DFT (r2SCAN) gives B-substituted Al<sub>0.67</sub>Sc<sub>0.33</sub>N in the layered hexagonal phase, kept flat, with B at 16.7% cation-site occupancy (stress-free, one quasi-random Al24Sc16B8N48 cell) (remark: the same calculation in HSE06 missed its lab check) a calculated band-gap energy (counting any defect levels) of 1.60 eV. HSE06 on r2SCAN+rVV10 geometries predicts that tetragonal Hf<sub>0.5</sub>Zr<sub>0.5</sub>O<sub>2</sub> (P42/nmc) whose cation sites are 12.5% La and 6.25% Ti and whose O sites are 3.12% vacant for charge compensation (stress-free, one quasi-random Hf13Zr13La4Ti2O62 cell) (remark: not checked against measurements; the tetragonal cell is distorted, and is tetragonal only on average) has a calculated band-gap energy (counting any defect levels) of 4.86 eV. DFT (r2SCAN) gives polar orthorhombic (Pca21) ZrO2 with Si on 6.25% of the cation sites ((001) film at -2% biaxial strain, one quasi-random Zr30Si2O64 cell) (remark: not checked against measurements) a calculated band-gap energy (counting any defect levels) of 4.20 eV. HSE06 on r2SCAN+rVV10 geometries gives HfO<sub>2</sub> (polar orthorhombic Pca2₁) doped with Mg on 3.12% of the cation sublattice and charge-balanced by vacancies on 1.56% of O sites ((001) film at 0% biaxial strain, one quasi-random Hf31MgO63 cell, uniform polarization reversal with the polar and spacer layers swapping roles) a calculated band-gap energy (at the transition state) of 5.16 eV. HSE06 on r2SCAN+rVV10 geometries gives a heterostructure of monolayer PtS<sub>2</sub> on polar monolayer α-In<sub>2</sub>Se<sub>3</sub> (2×2 on √3×√3 cells, rotated by 30°, the polar layer strained to fit, the polar layer's dipole away from PtS2, which lies on its sixfold side) (remark: not checked against measurements) a calculated band-gap energy of 1.39 eV. HSE06 on r2SCAN+rVV10 geometries gives perovskite SrTiO<sub>3</sub> with 1 Al and 1 Ta both substituting for Ti per 8 formula units (lowest arrangement found, stress-free, space group Pm) (remark: not checked against measurements) a calculated band-gap energy of 3.42 eV. DD-PBE0 on r2SCAN+rVV10 geometries gives perovskite SrTiO<sub>3</sub> with 1 Sr replaced by La and 1 O by N in a supercell of 8 formula units (lowest arrangement found, stress-free, space group P1) (remark: not checked against measurements) a calculated band-gap energy of 2.75 eV. r2SCAN+rVV10 predicts that the BN monolayer supported on a polar α-In<sub>2</sub>Se<sub>3</sub>-like Al<sub>2</sub>Se<sub>3</sub> monolayer (√7×√7 on √3×√3 cells, rotated by 11°, the polar layer strained to fit, the polar layer's dipole towards BN, which lies on its fourfold side) (remark: not checked against measurements) has a calculated band-gap energy of 2.09 eV. HSE06 on r2SCAN+rVV10 geometries predicts that HfO<sub>2</sub>, polar orthorhombic Pca21 structure, O sublattice 4.69% vacant with no charge compensation (stress-free, Hf32O61 cell, uniform polarization reversal through the tetragonal structure) has a calculated band-gap energy (at the transition state) of 1.96 eV. DFT (LDA) gives layered hexagonal (held flat) GaN with Ca on 6.25% of the cation sites and compensating vacancies on 2.08% of the N sites (stress-free, one quasi-random Ga45Ca3N47 cell) (remark: the same calculation in HSE06 missed its lab check) a calculated band-gap energy (counting any defect levels) of 0.69 eV. HSE06 on r2SCAN+rVV10 geometries predicts that polar orthorhombic (Pca21) Hf0.5Zr0.5O2 with Al on 3.12% of the cation sites and Ta on 3.12% of the cation sites (stress-free, one quasi-random Hf15Zr15AlTaO64 cell, uniform polarization reversal with the polar and spacer layers swapping roles) (remark: another path to the same state is lower) has a calculated band-gap energy (at the transition state) of 5.75 eV. HSE06 on r2SCAN+rVV10 geometries gives antipolar orthorhombic (Pbca) HfO<sub>2</sub> doped with 37.5 cat.% Ti (stress-free, one quasi-random Hf20Ti12O64 cell) (remark: not checked against measurements) a calculated band-gap energy (counting any defect levels) of 4.12 eV.